DFT results

Q: What does r2SCAN give for Cs2YNpO6 (R-3m)?
A: The Np 5f PDOS per atom integrated over occupied states is 3.5, the Np 5f-band center vs. VBM (occupied states) is -2.29 eV, the O 2p PDOS per atom integrated over occupied states is 4.7 and the O 2p-band center vs. VBM (occupied states) is -2.10 eV.